DFT results

When CoNiCuAl3 in Pm (-2.25% biaxial strain in the (010) plane) is calculated with MACE-MPA-0 (machine-learned potential), the strain energy Es is 6.607 meV per atom and the mean in-plane stress σ∥ (positive = tensile) is -3.687 GPa.

We ran GGA-PBEsol on rhombohedral yttrium monoaluminate in R-3c (+1% uniaxial strain along [0001]) and found that its strain energy Es is 0.955 meV per atom and its uniaxial stress σ (positive in tension) is 3.303 GPa.

We ran rigid-ion Morse (force field) on monoclinic TiGe3O8 in C2/m (+2% biaxial strain in the (010) plane, other dimensions held) and found that its strain energy Es is 13.03 meV per atom and its mean in-plane stress σ∥ (positive = tensile) is 10.12 GPa.

When monoclinic K2Li3GaO4 in P21/c (+0.8% biaxial strain in the (001) plane) is calculated with GGA-PBE, the strain energy Es is 0.350 meV per atom and the mean in-plane stress σ∥ (positive = tensile) is 0.761 GPa.

When a 2D sheet of CaCdCl4 (-3% uniaxial strain in its plane, at right angles to a shortest lattice vector) is calculated with GGA-PBE, the strain energy Es is 3.577 meV per atom and the σ2D (uniaxial, tensile positive) is -0.687 N/m.

When monoclinic RuCo2NiSi8 in P2/m (+0.5% biaxial strain in the (001) plane) is calculated with GFN1-xTB (tight binding), the strain energy Es is 0.268 meV per atom and the mean in-plane stress σ∥ (positive = tensile) is 0.705 GPa.

We ran TPSS on rock-salt ytterbium(II) selenide in Fm-3m (+2% biaxial strain in the (001) plane) (remark: 4f levels left out) and found that its strain energy Es is 8.517 meV per atom and its mean in-plane stress σ∥ (positive = tensile) is 2.499 GPa.

We ran SCAN on SiGe in P3m1 (+1.5% uniaxial strain along [0001], other dimensions held) and found that its strain energy Es is 3.430 meV per atom and its uniaxial stress σ (positive in tension) is 2.986 GPa.

When hexagonal TaPbSe2 in P-6m2 (-3% uniaxial strain along [11-20]) is calculated with SevenNet-l3i5 (machine-learned potential), the strain energy Es is 4.754 meV per atom and the uniaxial stress σ (positive in tension) is -2.772 GPa.

When rhombohedral Y3Pd4 in R-3 (+1.5% uniaxial strain along [0001]) is calculated with MEAM (force field), the strain energy Es is 2.269 meV per atom and the uniaxial stress σ (positive in tension) is 2.423 GPa.

When tetragonal RbCuTiN2 in P-4m2 (+1.6% biaxial strain in the (110) plane) is calculated with PET-OMat-S+D3(BJ) (machine-learned potential), the strain energy Es is 4.856 meV per atom and the mean in-plane stress σ∥ (positive = tensile) is 2.856 GPa.

When rhombohedral ScInO3 in R3c (-4.5% biaxial strain in the (0001) plane) is calculated with r²SCAN, the strain energy Es is 55.81 meV per atom and the mean in-plane stress σ∥ (positive = tensile) is -16.64 GPa.

We ran PET-MAD-S 1.6 (machine-learned potential) on tetragonal Ti2NbN3 in I4/mmm (+2.4% biaxial strain in the (001) plane, other dimensions held) and found that its strain energy Es is 22.08 meV per atom and its mean in-plane stress σ∥ (positive = tensile) is 13.76 GPa.

When Ba3ZrTi2O9 in P-3m1 (+1.5% shear strain between [0001] and [1-100]) is calculated with GGA-PBEsol, the strain energy Es is 1.008 meV per atom and the shear stress τ is 1.636 GPa.

When trigonal magnesium germanium nitride in P3m1 (-1.5% biaxial strain in the (0001) plane) is calculated with GGA-PBEsol, the strain energy Es is 6.086 meV per atom and the mean in-plane stress σ∥ (positive = tensile) is -5.114 GPa.

When monoclinic RuNiSi2 in P21 (+1% uniaxial strain along [010]) is calculated with r²SCAN, the strain energy Es is 0.766 meV per atom and the uniaxial stress σ (positive in tension) is 2.140 GPa.